DFT results

Formula; System; Method; Remark; O K-edge XAS onset shift vs. the same atom in the defect-free structure [eV]; O K-edge absorption centroid shift relative to the same atom without the defect [eV]
amorphous InGaZnO4 of low density (5.24 g/cm³); "O atom (of a hydroxyl; neighbours Ga at 1.84 Å (which has 4 O), Zn at 2.00 Å (4 O); H at 0.982 Å; 0.98 Å from the defect) at interstitial H (charge +1; as a hydroxyl; nearest metals Ga at 2.3 Å, Zn at 2.6 Å, Zn at 2.8 Å, Ga at 3.3 Å and In at 3.5 Å)"; LAK with a full core hole on r2SCAN geometries; "such values missed their lab check; a learned potential made the glass"; 2.00; 0.94